Calculated properties

| formula | symmetry | theory | result |
|---|---|---|---|
| Sr2PdGa3Ge4 (strontium palladium gallium germanide) | P-4m2 | DFT (r2SCAN) | avg. Bader charge (Sr) 1.40 e; avg. Bader charge (Pd) -0.68 e; avg. Bader charge (Ga) 0.01 e; avg. Bader charge (Ge) -0.54 e |
| Ir2Zn intermetallic | P-3m1 | DFT (r2SCAN) | avg. Bader charge (Ir) -0.24 e; avg. Bader charge (Zn) 0.48 e |
| Ho2Ni3B6 (holmium nickel boride) | Cmmm | DFT (r2SCAN) | avg. Bader charge (Ho) 1.73 e; avg. Bader charge (Ni) -0.13 e; avg. Bader charge (B) -0.51 e |
| CsMnIn2Cl5 (cesium manganese indium chloride) | I4/mcm | r2SCAN+U+rVV10 | avg. Bader charge (Cs) 0.86 e; avg. Bader charge (Mn) 1.39 e; avg. Bader charge (In) 0.80 e; avg. Bader charge (Cl) -0.77 e |
| ZrOsP (zirconium osmium phosphide) | Pnma | DFT (r2SCAN) | avg. Bader charge (Zr) 1.64 e; avg. Bader charge (Os) -0.77 e; avg. Bader charge (P) -0.88 e |
| NaAg2Bi3Se6 (sodium silver bismuth selenide) | C2/m | r2SCAN+rVV10 | avg. Bader charge (Na) 0.85 e; avg. Bader charge (Ag) 0.41 e; avg. Bader charge (Bi) 1.13 e; avg. Bader charge (Se) -0.84 e |
| BaMn(SO4)2 | C2/m | r2SCAN+U | avg. Bader charge (Ba) 1.73 e; avg. Bader charge (Mn) 1.66 e; avg. Bader charge (S) 4.09 e; avg. Bader charge (O) -1.45 e |
| C5H8LiNO4 | P1 | r2SCAN+rVV10 | avg. Bader charge (Li) 0.91 e; avg. Bader charge (C) 0.76 e; avg. Bader charge (O) -1.32 e; avg. Bader charge (N) -1.18 e; avg. Bader charge (H) 0.22 e |
| NiIr5 intermetallic | Cmmm | DFT (r2SCAN) | avg. Bader charge (Ni) 0.38 e; avg. Bader charge (Ir) -0.08 e |
| Ho3Co4Ge13 (holmium cobalt germanide) | Pm-3n | DFT (r2SCAN) | avg. Bader charge (Ho) 1.59 e; avg. Bader charge (Co) -0.43 e; avg. Bader charge (Ge) -0.24 e |
| AgAl3 intermetallic | P-1 | DFT (r2SCAN) | avg. Bader charge (Ag) -0.94 e; avg. Bader charge (Al) 0.31 e |
| Sc4NiAu2Zn intermetallic | R-3m | DFT (r2SCAN) | avg. Bader charge (Sc) 1.57 e; avg. Bader charge (Ni) -1.42 e; avg. Bader charge (Au) -2.02 e; avg. Bader charge (Zn) -0.82 e |
| Mn3Ga2Al intermetallic | Cmmm | DFT (r2SCAN) | avg. Bader charge (Mn) 0.09 e; avg. Bader charge (Ga) -0.53 e; avg. Bader charge (Al) 0.80 e |
| MgZrRhZn intermetallic | F-43m | DFT (r2SCAN) | avg. Bader charge (Mg) 1.57 e; avg. Bader charge (Zr) 1.46 e; avg. Bader charge (Rh) -2.12 e; avg. Bader charge (Zn) -0.91 e |
| LaRhIrGa2 intermetallic | P4/nmm | DFT (r2SCAN) | avg. Bader charge (La) 1.65 e; avg. Bader charge (Rh) -0.84 e; avg. Bader charge (Ir) -1.51 e; avg. Bader charge (Ga) 0.35 e |
| KYHP3O10 | P-1 | DFT (r2SCAN) | avg. Bader charge (K) 0.91 e; avg. Bader charge (Y) 2.38 e; avg. Bader charge (H) 0.67 e; avg. Bader charge (P) 3.87 e; avg. Bader charge (O) -1.56 e |
| Sr2MnZrS5 (strontium manganese zirconium sulfide) | Cmc21 | DFT (r2SCAN) | avg. Bader charge (Sr) 1.55 e; avg. Bader charge (Mn) 1.18 e; avg. Bader charge (Zr) 2.21 e; avg. Bader charge (S) -1.30 e |
| ErCuSi (erbium copper silicide) | P63/mmc | DFT (r2SCAN) | avg. Bader charge (Er) 1.65 e; avg. Bader charge (Cu) -0.62 e; avg. Bader charge (Si) -1.03 e |
| Fr3H2I | P-3m1 | r2SCAN+rVV10 | avg. Bader charge (Fr) 0.78 e; avg. Bader charge (H) -0.76 e; avg. Bader charge (I) -0.80 e |
| V3Zn4 intermetallic | P21/m | DFT (r2SCAN) | avg. Bader charge (V) 0.38 e; avg. Bader charge (Zn) -0.28 e |
| Hf4Mn3Rh | P2/m | DFT (r2SCAN) | avg. Bader charge (Hf) 1.03 e; avg. Bader charge (Mn) -0.76 e; avg. Bader charge (Rh) -1.85 e |
| Y3AuS | Pnma | r2SCAN+rVV10 | avg. Bader charge (Y) 1.43 e; avg. Bader charge (Au) -2.54 e; avg. Bader charge (S) -1.74 e |
| Ti2CuZn intermetallic | Fm-3m | DFT (r2SCAN) | avg. Bader charge (Ti) 1.18 e; avg. Bader charge (Cu) -1.25 e; avg. Bader charge (Zn) -1.12 e |
| SrScPt intermetallic | P4/nmm | DFT (r2SCAN) | avg. Bader charge (Sr) 1.27 e; avg. Bader charge (Sc) 1.48 e; avg. Bader charge (Pt) -2.74 e |